Simulation summary

Q: What does r2SCAN give for B incorporated on the O sublattice in rhombohedral YOF in R-3m (remark: the spin is unsure; this charge state isn't settled)?
A: The local moment on the B atom (charge +1, in its PAW sphere) is 0.56 μB, the local moment on the B atom (charge -1, in its PAW sphere) is 0.61 μB and the local moment on the B atom (charge -2, in its PAW sphere) is 0.30 μB.